Calculated properties

Within scalar-relativistic LDA, an isolated pair of neutral In and Sb atoms (lowest electronic state found, relative to the separate atoms) (remark: not checked against measurements) is found to have a pair potential V(r) at r = 0.35 Å of 9250.5 eV, a pair potential V(r) at r = 0.4 Å of 6433.6 eV, a pair potential V(r) at r = 0.45 Å of 4674.4 eV, a pair potential V(r) at r = 0.5 Å of 3475.2 eV, a pair potential V(r) at r = 0.6 Å of 1970.9 eV and a pair potential V(r) at r = 0.7 Å of 1142.5 eV.
Within PBEsol, Ca-substituted polar orthorhombic Hf0.5Zr0.5O2 with Ca on 3.12% of cation sites and 1.56% of the O sites vacant to compensate it ((111) film at 0% biaxial strain, one quasi-random Zr16Hf15CaO63 cell) (remark: not checked against measurements) is found to have a ⟨ε^S⟩, static relative permittivity of 24.4, a static relative permittivity ε_r along the film normal at constant strain of 24.7, a tr(ε_∞)/3 of 5.26, a static dielectric constant along the long a axis at fixed strain of 21.2, an ε_22^S (static) of 26.2 and a κ along the polar axis c (static, fixed strain) of 25.6.
Within r2SCAN, Co at the Σ11 (113)[1-10] symmetric tilt grain boundary in fcc Cu (substituting for Cu, 3.14 solute atoms per nm²) (remark: the solute's site lies off the boundary plane) is found to have a d_min(Co-Cu) of 2.49 Å, a Bader charge of the Co solute of 0.18 e, a normal expansion relative to the clean grain boundary of 0.01 Å and a local magnetic moment on the Co solute of 1.84 μB.
the gas-phase electron-impact dissociative ionization SnOI2 + e⁻ → O⁺ + SnI2 + 2e⁻ was studied in CCSD(T)//ωB97X-D3(BJ) (remark: not checked against measurements), where its 0 K thermochemical threshold energy equals 16.18 eV.
Hf(HI)(NH)I3* formation from Hf(NH2)I4* on Hf/N-terminated HfN(100) was studied in r2SCAN+rVV10//rev-vdW-DF2 (remark: this method puts whole depositions too far uphill; the program warned about an electronic state), where its ΔE of reaction with adsorbates at infinite separation equals 1.55 eV.
The reaction N-BCl2* + NH3 → N-BCl(NH2)* + HCl (co-reactant's ligand exchange; following N-H* + BCl3 → N-BCl2* + HCl; the grafted B is bonded to one NH of the surface) on beta-Si3N4 (0001) surface, 6.0 NH2/nm² + 6.0 NH/nm² (1.50 nm² cell) was studied in r2SCAN+rVV10, where its ΔE_ZPE of the intrinsic activation barrier (adsorbed state → TS) equals -0.04 eV, its ZPE correction to the transition state energy, referenced to the separated reactants equals 0.14 eV, its ZPE contribution to the adsorption energy of the precursor state before reaction equals 0.18 eV and its ZPE(separated products) − ZPE(separated reactants) equals -0.03 eV.
The vacancy-mediated Si self-diffusion jump in rhombohedral calcium silicide (CaSi2) [R-3m, #166] (3.87 Å jump with fractional vector 0, 1, 0, from the 6c Si site whose nearest neighbor is Si at 2.43 Å to an equivalent one) was studied in PBEsol + a wind-force scattering model (remark: the same calculation in r2SCAN missed its lab check; the scattering model may not suit this case; may be far off, as the crystal has few carriers; the jump passes through an intermediate minimum), where its electron-wind coefficient K = Z*_wind ρ for current along the jump (negative for a push along the electron flow) equals -386 uOhm cm.
Within scalar-relativistic MP2, the isolated neutral He–Te diatomic system (lowest electronic state found, relative to the separate atoms) (remark: not checked against measurements) is found to have a pair potential V(r) at r = 1.4 Å of 4.115 eV, a pair potential V(r) at r = 1.5 Å of 3.002 eV, a pair potential V(r) at r = 1.6 Å of 2.331 eV, a pair potential V(r) at r = 1.8 Å of 1.684 eV, a pair potential V(r) at r = 2 Å of 1.190 eV and a pair potential V(r) at r = 2.2 Å of 0.645 eV.
The reaction O-H* + Mo(NtBu)2(NMe2)2 → O-Mo(NtBu)2(NMe2)* + HNMe2 (Mo(NtBu)2(NMe2)2 = bis(tert-butylimido)bis(dimethylamido)molybdenum) at a full inhibitor layer of aniline (bound by aniline + OH* → C6H6N* + H2O; 4.5 per nm²), less one molecule per cell, on amorphous Al2O3 with 7.2 OH per 100 Å² of surface (1.11 nm² cell) was studied in HSE06-D3(BJ)//r2SCAN+rVV10 (remark: not checked against measurements; from a constrained structure, not a true saddle; one patch of a glass that a learned potential made; the slab has a lower form), where its ΔE_TS (vs. separated reactants) equals 5.70 eV and its shift of the transition-state energy by the inhibitor, inhibited less uninhibited surface, each at its best site equals 6.91 eV.
The reaction Ru(tmm)(CO)3 → Ru(tmm)(CO)2* + CO (Ru(tmm)(CO)3 = tricarbonyl(trimethylenemethane)ruthenium) at a full inhibitor layer of acetic acid (bound by AcOH + OH* → C2H3O2* + H2O; 3.9 per nm²) on amorphous Ta2O5 with 4.7 OH per 100 Å² of surface (1.27 nm² cell) was studied in optB88-vdW//r2SCAN+rVV10 (remark: not checked against measurements; an unconfirmed saddle; one patch of a glass that a learned potential made; the reference layer relaxed to a lower form; the slab has a lower form), where its ΔE_TS (vs. separated reactants) equals 0.62 eV, its activation energy from the adsorbed state equals 1.64 eV and its shift of the transition-state energy by the inhibitor, inhibited less uninhibited surface, each at its best site equals 0.07 eV.
the isolated neutral Ca–Bi diatomic system (lowest electronic state found, spin-unrestricted) was studied in scalar-relativistic r2SCAN, where its number of unpaired electrons (n_α − n_β) at r = 1.3 Å equals 1, its number of unpaired electrons (n_α − n_β) at r = 1.4 Å equals 1, its number of unpaired electrons (n_α − n_β) at r = 1.5 Å equals 1, its number of unpaired electrons (n_α − n_β) at r = 1.6 Å equals 1, its number of unpaired electrons (n_α − n_β) at r = 1.8 Å equals 1 and its number of unpaired electrons (n_α − n_β) at r = 2 Å equals 1.
Within ωB97M-V/SMD//B3LYP-D4, the aqueous cleavage of the Si-H bond of SiH(SiH3)2-H (a cluster model of silicon) by HF2⁻ (3 further explicit waters, etchant at 1 mol/L, associative path) (remark: this method missed its lab check) is found to have an E_el(reactant complex) − E_el(separated reactants) of -19.9 kJ mol⁻¹, a TS1 electronic energy relative to infinitely separated reactants (Si-F bond forming, 2 H transfers) of 16.0 kJ mol⁻¹, a relative electronic energy of the adduct intermediate (separated reactants set to zero) of 8.5 kJ mol⁻¹, an electronic energy at the second saddle point (breaking Si···H bond, transfer of H) with the separated reactants taken as zero of 26.1 kJ mol⁻¹ and a product complex (PC) electronic energy relative to infinitely separated reactants of -78.8 kJ mol⁻¹.
Within TASK, O vacancy with added N near the amorphous Al2O3/amorphous InGaZnO4 interface (1.5 Å into the amorphous InGaZnO4 from interface 1) (remark: one site in one model; shallow levels aren't counted; the passivant doesn't stay bonded at the defect; the defect moves or rebonds away from this site; a nearby site is lower; a lower state of another sort isn't counted; includes a wider rearrangement of the stack; its depth differs with its charge) is found to have a lowest-formation-energy charge state with the Fermi level at the valence band edge of amorphous InGaZnO4 of 4 e and a stable charge state at the CBM of amorphous InGaZnO4 of -1 e.
Within r2SCAN ΔSCF on r2SCAN+rVV10 geometries, a C atom (bonded to 3 H and O) of intact adsorbed MeOH on bare anatase TiO2(101) (coverage 0.86 per nm²) (remark: not checked against measurements) is found to have a C 1s CLS (reference: C bonded to 3 H and O in gas-phase MeOH) of -0.18 eV, an initial-state part of the C 1s shift (relative to C bonded to 3 H and O in gaseous MeOH) of 1.22 eV and a final-state (screening) part of the C 1s shift (relative to C bonded to 3 H and O in gaseous MeOH) of -1.40 eV.
Within r2SCAN-D4//PBE0-D3(BJ), the gas-phase reaction GaCl2(NEt2) → GaCl2 + NEt2 (remark: not checked against measurements) is found to have a bond-breaking enthalpy at 298 K of 279.3 kJ mol⁻¹.
Within ωB97M-V//ωB97X-D3(BJ), the gas-phase dissociative ionization e⁻ + HfCpCl3 → HfCl3⁺ + Cp + 2 e⁻ (remark: not checked against measurements) is found to have a 0 K thermochemical threshold energy of 12.33 eV.
an isolated pair of neutral Zr and Sb atoms (lowest electronic state found, head-on collision, by centre-of-mass energy) was studied in scalar-relativistic PBE0 (remark: not checked against measurements), where its distance of closest approach at 1 eV equals 2.039 Å, its distance of closest approach at 3 eV equals 1.954 Å, its distance of closest approach at 10 eV equals 1.776 Å, its distance of closest approach at 30 eV equals 1.530 Å, its distance of closest approach at 100 eV equals 1.225 Å and its distance of closest approach at 300 eV equals 0.950 Å.
the decomposition CH3Cl* → CH3* + Cl* over Ni-terminated δ-Ni2Si(100), indexed with b < a < c was studied in harmonic transition-state theory on rev-vdW-DF2 (remark: this method missed its lab check on barriers), where its log10(k_f/s⁻¹) at 200 °C equals 5.5, its log10(k_f/s⁻¹) at 300 °C equals 6.7, its log10(k_f/s⁻¹) at 400 °C equals 7.5, its log10 of the reverse rate constant in s⁻¹ at 300 °C, per site at unit coverages equals -2.0 and its common logarithm of the reaction probability per molecule striking the surface from the gas at 300 °C equals -2.1.
Cr on Zn's site in ZnTe [F-43m] was studied in HSE06 (remark: this method missed its lab check), where its minimum stable charge state equals -1 e.
The complex formed by substitutional Au and substitutional B in diamond cubic Si [Fd-3m, #227] (charge 0, spin 1, about C1 symmetry, nucleus: Au with 1 B at 2.27 Å and 3 Si at 2.47 to 2.49 Å, part of the defect, 2.27 Å from the atom with the most spin) was studied in r2SCAN on HSE06 geometries (remark: transition-metal guests' couplings missed their lab check; the ground state is unsure; the orbital term is left out, and may be large), where its isotropic HFCC of gold-197 equals -0.20 MHz and its axial hyperfine constant b of the ¹⁹⁷Au nucleus (where A∥ = a + 2b) equals -8.11 MHz.
A surface Ir atom (bonded to 9 Ir, and to C of the adsorbate; 0.1 Å above the adsorbate-free surface's top heavy atom; one of 2 alike) beside intact adsorbed C2H4 on bare (111)-oriented iridium surface (coverage 0.98 per nm²) was studied in r2SCAN+rVV10, where its shortest Ir–Ir bond equals 2.70 Å, its upper end of the Ir–Ir bond-length range equals 2.76 Å and its Ir–C(ads) bond length equals 2.14 Å.
O vacancy with added N near the amorphous HfO2/amorphous In3GaZn2O8 interface (0.5 Å into the amorphous In3GaZn2O8 from interface 2) was studied in HSE06 (remark: one site in one model; this method missed its lab check), where its A_iso(14N) of the atom with the highest spin population, q = +3 equals 17.4 MHz.
Within r2SCAN+rVV10, the reaction Mo(NMe2)4 → C8H23MoN4* + H* (by C-H scission; Mo(NMe2)4 = tetrakis(dimethylamido)molybdenum) at a full inhibitor layer of (dimethylamino)trimethylsilane (bound by SiMe3(NMe2) → SiC5H14N* + ½ H2; 2.0 per nm²) on bare Mo(110) (1.54 nm² cell) is found to have a reacting C-H distance at the transition state of 1.74 Å, a reacting H-Mo distance at the transition state of 1.93 Å and a reacting C-Mo distance at the transition state of 2.66 Å.
Within RPBE//rev-vdW-DF2, the reaction Rh(cod)Cp(g) + 1/4 CH3OH(g) → Rh(s) + cod(g) + CpH(g) + 1/4 CO(g) (cod: 1,5-cyclooctadiene) (remark: this method missed its lab check, putting depositions too far uphill) is found to have a ΔE_elec of reaction of 0.32 eV, a Gibbs free energy of reaction at 200 °C and 1 bar partial pressure of each gas of -0.64 eV, a Gibbs free energy of reaction at 300 °C and 1 bar partial pressure of each gas of -0.83 eV and a Gibbs free energy of reaction at 400 °C and 1 bar partial pressure of each gas of -1.02 eV.
Within PBE0-D3(BJ)//ωB97X-D3(BJ), the electron-impact fragmentation of PtS2 gas into the cation PtS⁺ and the atomic anion S⁻ (remark: not checked against measurements) is found to have a 0 K thermochemical threshold energy of 10.60 eV.
the isolated neutral V–Br diatomic system (lowest electronic state found, relative to the separate atoms) was studied in scalar-relativistic Hartree-Fock (remark: not checked against measurements), where its pair potential V(r) at r = 1.2 Å equals 52.93 eV, its pair potential V(r) at r = 1.3 Å equals 36.34 eV, its pair potential V(r) at r = 1.4 Å equals 24.21 eV, its pair potential V(r) at r = 1.5 Å equals 15.79 eV, its pair potential V(r) at r = 1.6 Å equals 9.834 eV and its pair potential V(r) at r = 1.8 Å equals 2.609 eV.
Within scalar-relativistic MP2, an isolated pair of neutral Cd and La atoms (lowest electronic state found, head-on collision, by centre-of-mass energy) (remark: not checked against measurements) is found to have a distance of closest approach at 3000 eV of 0.530 Å.
Within r2SCAN, an In atom (bonded to 5 O; 3.71 Å from the defect) at an O vacancy holding one H (charge -1; as H on metal; the missing O was bonded to 2 In and 1 Zn; nearest metals Ga at 1.1 Å, Zn at 1.8 Å, Zn at 2.0 Å, In at 3.3 Å and Zn at 3.4 Å) in non-crystalline In–Ga–Zn oxide with [In]:[Ga]:[Zn] = 3:1:1 (remark: such values missed their lab check, which had only other elements; a learned potential made the glass; it may ionize in a larger cell; metals trap two of the electrons, and in HSE06 such forms are almost never as stable as charge +1) is found to have a ¹¹⁵In NQCC (C_Q) of -338 MHz and a quadrupole asymmetry parameter η of 0.25.
O vacancy in a-InGaZnO4 (quench rate 270 K/ps) (mean over sites) was studied in DD-PBE0 (remark: a learned potential made the glass; not checked against measurements; some of its traps are shallow in r2SCAN, and may ionise in a larger cell), where its transition level (2+/0) below E_c equals 0.30 eV, its energy of the conduction band minimum relative to the (+2/0) transition level, after any downhill hop at each charge equals 0.24 eV and its trap depth of ε(+2/0) below the CBM, no hop between the two charge states equals 0.45 eV.
substitutional Ag on one Si site 0.5 Å below the Si-terminated (112) surface of tetragonal WSi2 was studied in rev-vdW-DF2 (remark: this method missed its lab check on pure metals), where its substitutional formation energy E_form (Ag supplied by solid silver, Si removed to solid silicon) equals 0.45 eV and its ΔE_seg (this site minus the equivalent site at 4.4 Å depth) equals -2.41 eV.
Within RPBE//rev-vdW-DF2, the surface reaction Al(CH3CH(CH2)CH3)3I(ads) + ScI2(ads) → Al(CH3CH(CH2)CH3)2I(ads) + Sc(CH3CH(CH2)CH3)I2(ads) on Al3Sc(111) with Al/Sc termination (remark: this method puts whole depositions too far uphill; an adsorbate has partly split) is found to have a ΔE of reaction with adsorbates at infinite separation of -0.57 eV.
the Si–N bond-breaking reaction between HF and SiF3-NHSi(OH)3 (silicon nitride in the cluster approximation) under aqueous conditions (3 further explicit waters, etchant at 1 mol/L, associative path) was studied in ωB97M-V/SMD//B3LYP-D4 (remark: this method missed its lab check; the change with temperature is unreliable; ωB97M-V's Si-N barriers are far below those from measured etch rates), where its ΔG‡ at 80 °C (maximum rise in G from the reactants or any prior minimum) equals 38.7 kJ mol⁻¹ and its lg(k/s⁻¹) per bond from Eyring theory at 80 °C and c(etchant) = 1 mol/L equals 7.1.